First-principles data

With ωB97M-V//ωB97X-D3(BJ), we obtain for gaseous Te(SiMe3)F (name: fluoro(trimethylsilyl)tellurium) a Te 5p share of the extra electron's orbital in the rearranged anion of 96 % and a root-mean-square radius of the extra electron's orbital in the rearranged anion of 1.7 Å.